Simulation summary

compound	symmetry	theory	Re(ε) at 633 nm	optical dielectric constant (imaginary part, 633 nm)
Ti₆GaGe	P6̄m2	r2SCAN	3.6	23
SrPd₄In	F4̄3m	r2SCAN	-8.2	21